First-principles data

LAK run on yttrium cobalt boride YCo3B2 (P6/mmm, #191) finished: near-Fermi-level density of states (DOS, window half-width ≈ 0.4 eV) = 0.515 states/eV per atom
PBEsol run on hafnium titanium nitride HfTi2N3 (I4/mmm, #139), (110) surface, slab thickness = 8.7 Å finished: near-Fermi-level density of states (DOS, window half-width ≈ 0.2 eV) = 0.476 states/eV per atom
PBE run on Ti3C2Ge (P63/mmc), Sn substituting for Ge, 16.7% Sn finished: near-Fermi-level density of states (DOS, window half-width ≈ 0.4 eV) = 0.306 states/eV per atom
LDA run on (100) PbSiO4 surface (Pmn21, #31), slab thickness = 4.5 Å finished: ⟨d_NN⟩ = 1.819 Å, slab thickness between the outermost nuclei = 4.875 Å, shortest interatomic distance = 1.552 Å
PBE run on barium copper sulfide BaCu2S2 (I4/mmm, #139), (100) surface, slab thickness = 7.7 Å finished: electron affinity = 3.19 eV
r²SCAN run on cubic LaAlO3 (Pm-3m) finished: cell parameter a = 3.784 Å, volumetric mass density = 6.556 g/cm³, ⟨d_NN⟩ = 2.049 Å, avg. distance from Al to its 6 NNs = 1.892 Å [expt.: a = 3.79 Å (perovskite, cubic perovskite cell); LaAlO3 (rhombohedral perovskite, R-3c): density = 6.51 g/cm³]
PBEsol run on In2Mg2Ba4Si3Ge (Fmm2, #42), neutral Mg self-interstitial (Mg_{i}), 24-atom supercell, elemental reference states finished: E_form = 0.11 eV
PBEsol run on Ni-Cu compound NiCu (P-6m2, #187), (11-20) surface, slab thickness = 7.4 Å finished: largest single-site spin moment (m_max) = 0.495 μ_B